Computed values

Q: What does r²SCAN give for Mg4ZrN4 (space group P-1)?
A: The volume is 12.8 Å³/atom.

Task: estimate the r²SCAN result for SrAg2SiSeS3 (space group No. 1).
Answer: powder d 4.02 pm/V, largest d with pump and harmonic polarised alike 7.38 pm/V and Miller ratio 0.033 pm/V

Q: What does r2SCAN+U give for NaDyNiWO6 (space group No. 4) (calculated at 300 K)?
A: The frequency below which heat is carried in 100 nm grains (50%) is 61 cm-1 and the frequency below which heat is carried in 100 nm grains (90%) is 187 cm-1.

Q: What does r²SCAN give for SrCaLaSbO6 (space group No. 7)?
A: The elastic constant (C46) is 5.8 GPa.

Task: estimate the HSE06+SOC result for negative charge carriers (e⁻) in Al3O3(PO4) (space group No. 160).
Answer: Seebeck coefficient at 600 K (doping 1e+18 per cm³) -475 μV/K, Seebeck coefficient at 600 K (doping 1e+19 per cm³) -280 μV/K and Seebeck coefficient at 600 K (doping 1e+20 per cm³) -111 μV/K

Q: What does r2SCAN+rVV10 give for Rb2Ba6Sb5HO (space group No. 140)?
A: The rms displacement at 298 K (O, c) is 0.111 Å, the rms displacement at 298 K (O, perpendicular to c) is 0.127 Å, the rms displacement at 298 K (H, c) is 0.179 Å and the rms displacement at 298 K (H, perpendicular to c) is 0.253 Å.

Q: What does r2SCAN+SOC give for hole-type charge carriers in Sr3SeS2 (space group No. 71)?
A: The highest power factor over relaxation time (300 K) is 6.7 ×10¹⁰ W/(m K² s), the highest power factor over relaxation time (600 K) is 24 ×10¹⁰ W/(m K² s) and the highest power factor over relaxation time (900 K) is 44 ×10¹⁰ W/(m K² s).

Q: What does r2SCAN+U give for GaMoF6 (space group No. 148) (calculated at 300 K)?
A: The lattice thermal conductivity within one 100 nm grain (a) is 6.4 W/(m K), the lattice thermal conductivity within one 100 nm grain (b) is 6.4 W/(m K) and the lattice thermal conductivity within one 100 nm grain (c) is 8.9 W/(m K).

Q: What does r²SCAN give for Pr4NS3Cl3 (space group No. 186)?
A: The nearest neighbours (Pr–N) is 2.30 Å, the nearest neighbours (Pr–S) is 2.83 Å and the nearest neighbours (Pr–Cl) is 2.94 Å.

Task: estimate the r²SCAN result for Y2Ti2O7 (space group No. 36).
Answer: electron Frohlich coupling 6.21 and mean longitudinal polar phonon 65 meV

Q: What does r2SCAN+SOC give for FeTa2S6 (space group No. 8) (remark: The undoped crystal's own electrons and holes change the coefficient by 10 μV/K or more up to 10¹⁸ per cm³ at 900 K, and the second set's often at heavier doping and lower temperature too. Those values hang on the gap, and on giving electrons and holes the same relaxation time. r2SCAN usually makes a gap too narrow. HSE06 gives these bands a gap of 1.79 eV)?
A: The undoped conductivity over relaxation time (600 K) is 7.9e-05 ×10¹⁸ per Ω m s and the undoped conductivity over relaxation time (900 K) is 0.0076 ×10¹⁸ per Ω m s.

Task: estimate the r²SCAN result for Li2AgSb (space group F-43m).
Answer: static dielectric constant 28.2

Task: estimate the HSE06 result for BiSc2IrO8 (space group No. 65).
Answer: electronic permittivity 6.18, refractive index 2.49, birefringence 0.645, reflectance below the gap 0.182 and electronic polarisability 22.2 Å³ per formula unit

Q: What does r²SCAN give for YAP (YAlO3)?
A: The band gap's slope at 300 K (by thermal expansion) is -0.05 meV/K, the band gap's zero point shift (by thermal expansion) is -19 meV and the band gap's shift at 300 K (by thermal expansion) is -27 meV.

Q: What does r2SCAN+SOC give for BaHgS2 (space group No. 26)?
A: The undoped Seebeck coefficient (900 K) is -594 μV/K.

Q: What does r²SCAN give for hexagonal GdInO3 (calculated at 300 K)?
A: The frequency below which heat is carried (50%) is 49 cm-1 and the frequency below which heat is carried (90%) is 117 cm-1.